1. LaScNiP$_2$ (10$\bar{1}$0) surface (P6$_3$mc), d$_{slab}$ = 13.8 Å: r2SCAN+rVV10 workfunction 3.24 eV
2. Mg$_2$ZnO$_3$ (010) surface (Ama2), d$_{slab}$ = 7.9 Å: MS1 EA 3.04 eV
3. Ti4W (P21/m): DFT-r2SCAN DOS near E$_F$ (about ±0.2 eV) 1.232 states/eV per atom
4. In$_6$GaAs$_6$Sb (P1), neutral arsenic vacancy (V$_{As}$) (site 3 of 6), 28-atom simulation cell, with respect to the elemental phases: DFT-r2SCAN ΔE$_f$ 2.83 eV
5. Pt$_6$Ni$_5$Al (C2/m): DFT-PBEsol aggregate compressional wave velocity V$_P$ 4.848 km/s, transverse sound velocity v$_t$ of the polycrystalline aggregate 2.475 km/s, Debye temperature from elastic wave velocities 350.9 K
6. HfTi$_2$C$_2$N (11$\bar{2}$0) surface (P3m1), d$_{slab}$ = 9.3 Å: HSE03+SOC computed bandgap energy 0.00 eV
7. KRuPb2O6 (P21/c), (010) surface, 9.4 Å film: DFT-r2SCAN magnetization M 0.17 μ_B/atom
8. Ga$_2$Al$_4$N$_5$As (Cm), neutral aluminum antisite on the gallium site (Al$_{Ga}$) (next to 4 N), simulation box of 24 atoms: OFR2 DOS near E$_F$ (about ±0.4 eV) 0.036 states/eV per atom